At the HSE06-D3//r2SCAN+rVV10 level, atomic Cl adsorbed on amorphous SiO2 with 2.1 OSiMe3 and 2.1 OH per nm² (surface concentration 0.69E14 cm-2) (remark: not checked against measurements; distant slab atoms move, so it may depend on the cell's size; one small patch, and a learned potential made the glass; the surface is metastable, as it has a lower form; at best metastable, as a reacted form is lower in r2SCAN+rVV10) shows an adsorption energy (negative if bound) of -0.44 eV and an adsorption energy using one-half the total energy of free Cl2 as the zero of 0.88 eV.